FeCu2Sn4 (space group I4/mmm) was studied in hybrid DFT (HSE06), where its ΔH_f equals 0.41 eV atom⁻¹. Within DFT (r2SCAN), ordered Ga₀.₅Al₀.₅N (space group P4/mmm) (-3% uniaxial deformation along [100]) is found to have an average κ_L at 300 K of 30.34 W m-1 K-1, a κ_lat ⊥ c at 300 K of 33.22 W m-1 K-1, a κ_ph ∥ c at 300 K of 24.60 W m-1 K-1 and a κ_l,avg (300 K, no isotope scattering) of 30.63 W m-1 K-1. Within SOGGA, BeZn₂S₂Se (space group I4̄m2) is found to have a second-order elastic constant C13 of 64.85 GPa, a second-order elastic constant C33 of 115.9 GPa, a second-order elastic constant C44 of 48.36 GPa, a Poisson's ratio (Voigt–Reuss–Hill average) of 0.299, a polycrystalline longitudinal sound velocity of 5.527 km s⁻¹ and a polycrystalline transverse sound velocity of 2.960 km s⁻¹. Within DFT-PBEsol, NaIrTe2 (space group P-3m1) is found to have a conduction-band effective mass of 0.22 mₑ.